{"compound": "Y12Ni6Bi", "space_group": "Im-3", "system": "species: H2", "method": "r2SCAN", "energy released on H2 uptake [eV per molecule]": 2.29, "first-step H2 uptake by mass [%]": 0.50}
{"compound": "Ni2GaO4", "space_group": "No. 227", "system": "species: H2", "method": "r2SCAN", "energy released on H2 uptake [eV per molecule]": 2.39, "first-step H2 uptake by mass [%]": 0.22}